Simulation summary

We ran r²SCAN+U on K4MnMo4O15 (space group P-3) and found that its Mn-site Vzz is 0.32 ×10²¹ V/m², its (Vxx − Vyy)/Vzz at the Mn site is 0.00, its Mn quadrupolar coupling constant CQ (absolute value) is 2.57 MHz and its highest Mn NQR frequency is 0.770 MHz.

We ran r2SCAN on Ti6InSb2 (space group P-62m) and found that its elastic constant C11 is 183 GPa, its elastic constant C12 is 104 GPa, its elastic constant C13 is 89.5 GPa, its elastic constant C33 is 138 GPa and its elastic constant C44 is 56.3 GPa.

When NaCuUSe3 (space group Cmcm) is calculated with r²SCAN shifted to the HSE06 gap, the long-wavelength limit of the optical refractive index n∞ is 2.50, the high-frequency dielectric constant is 6.27, the n(589 nm) is 2.77, the birefringence in the long-wavelength limit is 0.308, the 589 nm birefringence is 0.538 and the lowest photon energy with direct absorption coefficient α_dir ≥ 1 μm⁻¹ is 2.34 eV.

When Sr2CaO3 (space group P-3m1) is calculated with r2SCAN, the energy separation ΔE to the next valence band is 0.00 eV.